Formula & System & Theory & Remark & Result \\
\hline
aqueous reaction Si(NH$_2$)(OH)$_2$-NH$_2$ + HF + H$_3$O⁺ (Si–N cleavage, silicon nitride cluster model) & associative route in 1 M pre-associated etchant with 3 extra explicit solvent waters & PBE0-D3(BJ)/SMD//B3LYP-D4 & this method missed its lab check; the change with temperature is unreliable; ωB97M-V's Si-N barriers are far below those from measured etch rates & log10 of the Eyring rate per bond in s⁻¹ (80 °C, 1 mol/L of preassociated etchant) 5.8 \\
Si–O bond cleavage in Si(OH)$_3$-OSiH$_3$ (a cluster model of SiO$_2$) by HF$_2$⁻ in aqueous solution & 1 further explicit water, etchant at 1 mol/L, associative path & PBE0-D3(BJ)/SMD//B3LYP-D4 & this method missed its lab check; the change with temperature is unreliable; with so few waters the separated reactants lie too high, so the etchant seems too reactive & log10 of the Eyring rate per bond in s⁻¹ (80 °C, 1 mol/L of etchant) 4.8 \\
aqueous cleavage of the Si-H bond of Si(SiH3)3-H (a cluster model of silicon) by two HF & 1 M pre-complexed etchant, +3 explicit H2O, direct reaction, no adduct formed & DLPNO-CCSD(T)/CBS//B3LYP-D4 plus ωB97M-V/SMD solvation & this method missed its lab check; the change with temperature is unreliable & log10 of the Eyring rate per bond in s⁻¹ (80 °C, 1 mol/L of preassociated etchant) -6.1 \\
Si-N hydrolysis in Si(OH)$_3$-NHSiH$_3$ (SiN cluster model, aqueous, ethylenediamine-assisted) & associative pathway, 3 additional explicit waters, etchant concentration 1 mol/L & PBE0-D3(BJ)/SMD//B3LYP-D4 & this method missed its lab check; the change with temperature is unreliable; ωB97M-V's Si-N barriers are far below those from measured etch rates & log10 of the Eyring rate per bond in s⁻¹ (80 °C, 1 mol/L of etchant) 2.3 \\
cleavage of the Si(OH)$_2$-Si backbond by HF$_2$⁻ in water on an edge of the H-capped Si10 cage model of Si(100) & associative pathway, 3 additional explicit waters, etchant concentration 1 mol/L & ωB97M-V/C-PCM//B3LYP-D4 & this method missed its lab check; the change with temperature is unreliable & log10 of the Eyring rate per bond in s⁻¹ (80 °C, 1 mol/L of etchant) 3.5 \\
Si–N bond cleavage in Si(OH)$_3$-NHBH$_2$ (a cluster model of SiBN) by HF$_2$⁻ in aqueous solution & associative pathway, 3 additional explicit waters, etchant concentration 1 mol/L & DLPNO-CCSD(T)/CBS//B3LYP-D4 plus ωB97M-V/SMD solvation & this method missed its lab check; the change with temperature is unreliable; ωB97M-V's Si-N barriers are far below those from measured etch rates & log10 of the Eyring rate per bond in s⁻¹ (80 °C, 1 mol/L of etchant) 1.4 \\
H$_3$O⁺-mediated Si–O bond hydrolysis in Si(OSiH$_3$)$_2$F–OSiH$_3$ (SiO$_2$ cluster model) in aqueous solution & associative pathway, 3 additional explicit waters, etchant concentration 1 mol/L & ωB97M-V/C-PCM//B3LYP-D4 & this method missed its lab check; the change with temperature is unreliable; probably too high, as the hydronium must stay beside the bond & log10 of the Eyring rate per bond in s⁻¹ (80 °C, 1 mol/L of etchant) -4.8; log10 of the Eyring rate per bond in s⁻¹ (160 °C, 1 mol/L of etchant) -3.4 \\
Al–O bond cleavage by NH$_3$ in the aluminum silicate cluster model Al(OH)$_2$(H$_2$O)-OSi(OH)$_3$ in aqueous solution & extra explicit waters: 3, etchant: 1 M, path: new group binds to the metal first & ωB97M-V/C-PCM//B3LYP-D4 & this method missed its lab check; the change with temperature is unreliable; the metal has fewer neighbors than in many solids, so may react far more easily than its film; the metal may hold too few waters; ωB97M-V's barriers on metals are below measured ones; forms with a further bridge, which can be much lower, were left out & log10 of the Eyring rate per bond in s⁻¹ (80 °C, 1 mol/L of etchant) 4.9 \\
neutral Si–Sn bond hydrolysis in SiF$_3$–SnH$_3$ (SiGeSn cluster model) in water & 3 additional explicit water molecules, pure water, associative mechanism & r²SCAN-D4/SMD//B3LYP-D4 & this method missed its lab check; the change with temperature is unreliable & log10 of the Eyring rate per bond in s⁻¹ (80 °C, in pure water) 5.7; log10 of the Eyring rate per bond in s⁻¹ (160 °C, in pure water) 5.4 \\
aqueous cleavage of the Ge-Ge bond of Ge(GeH3)(OH)2-GeH3 (a cluster model of germanium) by two HF & associative route in 1 M pre-associated etchant with 3 extra explicit solvent waters & LC-ωPBE-D3(BJ)/SMD//B3LYP-D4 & this method missed its lab check; the change with temperature is unreliable; a lower path may exist; ωB97M-V's barriers for Ge and SiGe are far above those from measured etch rates & log10 of the Eyring rate per bond in s⁻¹ (80 °C, 1 mol/L of preassociated etchant) -13.0 \\
aqueous cleavage of the Hf-O bond of Hf(OH)3-OAl(OH)2(H2O) (a cluster model of doped or mixed HfO2) by H2O2 (keeping its O-O bond) & extra explicit waters: 3, etchant: 1 M, path: new group binds to the metal first & ωB97M-V/C-PCM//B3LYP-D4 & this method missed its lab check; the change with temperature is unreliable; the metal has fewer neighbors than in many solids, so may react far more easily than its film; the metal may hold too few waters; ωB97M-V's barriers on metals are below measured ones; forms with a further bridge, which can be much lower, were left out & log10 of the Eyring rate per bond in s⁻¹ (80 °C, 1 mol/L of etchant) 3.0 \\
Ge-H oxidation of GeH(GeH$_3$)$_2$-H (Ge cluster model) by H$_2$SO$_5$(aq) & one-step oxidation mechanism, with 3 additional explicit waters, etchant as a preformed complex at 1 M & ωB97M-V/C-PCM//B3LYP-D4 & this method missed its lab check; the change with temperature is unreliable; B3LYP-D4 and ωB97M-V disagree, so the saddle may be misplaced; probably too high, as this functional overestimates saddles with a long O-O bond; ωB97M-V's barriers for Ge and SiGe are far above those from measured etch rates & log10 of the Eyring rate per bond in s⁻¹ (80 °C, 1 mol/L of preassociated etchant) -10.8; log10 of the Eyring rate per bond in s⁻¹ (130 °C, 1 mol/L of preassociated etchant) -8.9 \\
Si–O bond cleavage in Si(OH)$_2$F-OSiH$_3$ (SiO$_2$ cluster model) by two HF molecules in aqueous solution & associative route in 1 M pre-associated etchant with 3 extra explicit solvent waters & DLPNO-CCSD(T)/CBS//B3LYP-D4 plus ωB97M-V/SMD solvation & this method missed its lab check; the change with temperature is unreliable & log10 of the Eyring rate per bond in s⁻¹ (80 °C, 1 mol/L of preassociated etchant) 3.1 \\
reaction in water in which the HO$_2$⁻ anion oxidizes the Ge–H bond of the Ge cluster model GeH(GeH$_3$)$_2$-H & etchant conc. 1 M, single-step oxidation, 6 added explicit H₂O & PBE0-D3(BJ)/SMD//B3LYP-D4 & this method missed its lab check; the change with temperature is unreliable; ωB97M-V's barriers for Ge and SiGe are far above those from measured etch rates & log10 of the Eyring rate per bond in s⁻¹ (80 °C, 1 mol/L of etchant) -4.4 \\
aqueous-phase scission by HCl of the Al–N linkage in the [Al(OH)$_3$–NH$_2$]⁻ cluster representing AlN in basic solution & via initial addition of the incoming ligand to the metal, 1 M etchant as a preformed complex, 3 added explicit waters & LC-ωPBE-D3(BJ)/SMD//B3LYP-D4 & this method missed its lab check; the change with temperature is unreliable; the metal has fewer neighbors than in many solids, so may react far more easily than its film; the metal may hold too few waters; ωB97M-V's barriers on metals are below measured ones & log10 of the Eyring rate per bond in s⁻¹ (80 °C, 1 mol/L of preassociated etchant) 6.6 \\
Ga–As bond cleavage in Ga(OH)$_2$(H$_2$O)-AsH$_2$ (a cluster model of GaAs) by OH⁻ in aqueous solution & extra explicit H2O: 3, etchant: 1 mol/L, reaction type: hydrolysis & PBE0-D3(BJ)/SMD//B3LYP-D4 & this method missed its lab check; the change with temperature is unreliable; the metal has fewer neighbors than in many solids, so may react far more easily than its film; the metal may hold too few waters; ωB97M-V's barriers on metals are below measured ones & log10 of the Eyring rate per bond in s⁻¹ (80 °C, 1 mol/L of etchant) 0.7 \\
aqueous-phase Si–Ge bond scission by OH⁻ in the Si(OSiH$_3$)$_3$-GeH$_3$ model cluster for SiGe under native oxide & associative pathway, 3 additional explicit waters, etchant concentration 1 mol/L & ωB97M-V/C-PCM//B3LYP-D4 & this method missed its lab check; the change with temperature is unreliable; ωB97M-V's barriers for Ge and SiGe are far above those from measured etch rates & log10 of the Eyring rate per bond in s⁻¹ (80 °C, 1 mol/L of etchant) 4.8 \\
Si–O bond cleavage in the silicon oxynitride cluster model Si(NH$_2$)(OH)$_2$-OSiH$_3$ by HF in aqueous solution & associative pathway, 3 additional explicit waters, etchant concentration 1 mol/L & PBE0-D3(BJ)/SMD//B3LYP-D4 & this method missed its lab check; the change with temperature is unreliable; probably overstates the barrier, as another protonated group would leave first & log10 of the Eyring rate per bond in s⁻¹ (80 °C, 1 mol/L of etchant) 1.5 \\
water-induced rupture of the Ge–Ge bond in the model SiGe cluster GeH(SiH$_3$)$_2$-GeH$_3$ in aqueous medium & adduct-free direct route in pure H₂O, 3 explicit waters in addition to the reactants & ωB97M-V/C-PCM//B3LYP-D4 & this method missed its lab check; the change with temperature is unreliable; ωB97M-V's barriers for Ge and SiGe are far above those from measured etch rates & log10 of the Eyring rate per bond in s⁻¹ (80 °C, in pure water) -16.6; log10 of the Eyring rate per bond in s⁻¹ (160 °C, in pure water) -12.5 \\
wet-chemical oxidation of the Ge-Ge bond in a GeF$_3$-GeH$_3$ cluster representing germanium by aqueous PAA (peracetic acid) & 3 additional explicit water molecules, 1 M etchant, stepwise oxidation & LC-ωPBE-D3(BJ)/SMD//B3LYP-D4 & this method missed its lab check; the change with temperature is unreliable; B3LYP-D4 and ωB97M-V disagree, so the saddle may be misplaced; ωB97M-V's barriers for Ge and SiGe are far above those from measured etch rates & log10 of the Eyring rate per bond in s⁻¹ (80 °C, 1 mol/L of etchant) -5.4 \\
the aqueous cleavage of the Si-C bond of Si(OH)F2-CH2SiH3 (a cluster model of SiC or SiCO) by F⁻ & 3 further explicit waters, etchant at 1 mol/L, associative path & ωB97M-V/C-PCM//B3LYP-D4 & this method missed its lab check; the change with temperature is unreliable & log10 of the Eyring rate per bond in s⁻¹ (80 °C, 1 mol/L of etchant) -7.9 \\
bond-breaking attack of water aided by F⁻ on the Si–Si bond of the Si model cluster Si(OH)$_3$-SiH$_3$ in aqueous solution & associative pathway, 3 additional explicit waters, etchant concentration 1 mol/L & ωB97M-V/C-PCM//B3LYP-D4 & this method missed its lab check; the change with temperature is unreliable & log10 of the Eyring rate per bond in s⁻¹ (80 °C, 1 mol/L of etchant) 2.2 \\
the aqueous cleavage of the Si-N bond of Si(NH2)3-NH2 (a cluster model of silicon nitride) by HO2⁻ (keeping its O-O bond) & 3 further explicit waters, etchant at 1 mol/L, associative path & DLPNO-CCSD(T)/CBS//B3LYP-D4 plus ωB97M-V/SMD solvation & this method missed its lab check; the change with temperature is unreliable; ωB97M-V's Si-N barriers are far below those from measured etch rates & log10 of the Eyring rate per bond in s⁻¹ (80 °C, 1 mol/L of etchant) 3.6 \\
oxidation of the Ge-Si bond in the SiGe cluster model Ge(SiH$_3$)F$_2$-SiH$_3$ by aqueous peracetic acid & 3 additional explicit water molecules, 1 M etchant, stepwise oxidation & ωB97M-V/C-PCM//B3LYP-D4 & this method missed its lab check; the change with temperature is unreliable; ωB97M-V's barriers for Ge and SiGe are far above those from measured etch rates & log10 of the Eyring rate per bond in s⁻¹ (80 °C, 1 mol/L of etchant) 0.5 \\
H$_2$SO$_4$-induced scission of the Si–O linkage of Si(OH)$_3$-OH in the aqueous phase & associative route in 1 M pre-associated etchant with 3 extra explicit solvent waters & ωB97M-V/C-PCM//B3LYP-D4 & this method missed its lab check; the change with temperature is unreliable & log10 of the Eyring rate per bond in s⁻¹ (80 °C, 1 mol/L of preassociated etchant) 4.7; log10 of the Eyring rate per bond in s⁻¹ (160 °C, 1 mol/L of preassociated etchant) 4.4 \\
aqueous-phase scission of the Si-C linkage by F⁻ in the SiF$_3$-CH$_3$ cluster representing a low-κ organosilicate dielectric & associative pathway, 3 additional explicit waters, etchant concentration 1 mol/L & DLPNO-CCSD(T)/CBS//B3LYP-D4 plus ωB97M-V/SMD solvation & this method missed its lab check; the change with temperature is unreliable & log10 of the Eyring rate per bond in s⁻¹ (80 °C, 1 mol/L of etchant) -8.7 \\
aqueous-phase Si–N bond cleavage by H2O in the silicon nitride model cluster Si(NH$_2$)$_2$F-NHSiH$_3$ & 4 additional explicit water molecules, pure water, associative mechanism & LC-ωPBE-D3(BJ)/SMD//B3LYP-D4 & this method missed its lab check; the change with temperature is unreliable; ωB97M-V's Si-N barriers are far below those from measured etch rates & log10 of the Eyring rate per bond in s⁻¹ (80 °C, in pure water) 3.2; log10 of the Eyring rate per bond in s⁻¹ (160 °C, in pure water) 3.0 \\
Si–Si bond rupture on H₂O attack in aqueous medium (silicon represented by the cluster SiH$_2$(OH)–SiF$_3$) & 3 additional explicit water molecules, pure water, associative mechanism & PBE0-D3(BJ)/SMD//B3LYP-D4 & this method missed its lab check; the change with temperature is unreliable & log10 of the Eyring rate per bond in s⁻¹ (80 °C, in pure water) 3.7; log10 of the Eyring rate per bond in s⁻¹ (160 °C, in pure water) 3.9 \\
aqueous-phase scission of the Si-C linkage by OH⁻ in the SiF$_3$-CH$_3$ cluster representing an organosilicate low-κ dielectric & no further explicit waters, etchant at 1 mol/L, associative path & r²SCAN-D4/SMD//B3LYP-D4 & this method missed its lab check; the change with temperature is unreliable; with so few waters the separated reactants lie too high, so the etchant seems too reactive & log10 of the Eyring rate per bond in s⁻¹ (80 °C, 1 mol/L of etchant) -7.3 \\
aqueous-phase hydrolytic Si–Cl bond scission facilitated by HF in the SiH$_2$(SiH$_3$)–Cl cluster representing a halogen-etched Si surface & associative pathway, 3 additional explicit waters, etchant concentration 1 mol/L & PBE0-D3(BJ)/SMD//B3LYP-D4 & this method missed its lab check; the change with temperature is unreliable; rough, as its top isn't a saddle & log10 of the Eyring rate per bond in s⁻¹ (80 °C, 1 mol/L of etchant) 6.1 \\
aqueous oxidation of the Si-Si bond of Si(OH)-Si under the dimer of a nine-atom cage cut from Si(100) and capped with H (a cluster model of silicon) by peracetic acid & 3 additional explicit water molecules, 1 M etchant, stepwise oxidation & LC-ωPBE-D3(BJ)/SMD//B3LYP-D4 & this method missed its lab check; the change with temperature is unreliable & log10 of the Eyring rate per bond in s⁻¹ (80 °C, 1 mol/L of etchant) -2.9 \\
aqueous cleavage of the Si-O bond of Si(OH)-O at a corner of the prism Si6O9, on the edge between its two triangles, whose other corners bear H (a cluster model of SiO2) by water & 3 additional explicit water molecules, pure water, associative mechanism & ωB97M-V/C-PCM//B3LYP-D4 & this method missed its lab check; the change with temperature is unreliable & log10 of the Eyring rate per bond in s⁻¹ (80 °C, in pure water) -4.0; log10 of the Eyring rate per bond in s⁻¹ (160 °C, in pure water) -2.6 \\